Ca3Cr2LaO12Ti2 [No. 1] | r2SCAN+U | computed absorption onset relative to the band gap: 0.05 eV | double refraction for 589 nm light: 0.162 | real refractive index (589 nm): 2.40
chalcopyrite ZnGeP2 [I-42d] | an independent-particle absorption spectrum (r2SCAN, shifted to HSE06's gap) | computed absorption onset relative to the band gap: 0.41 eV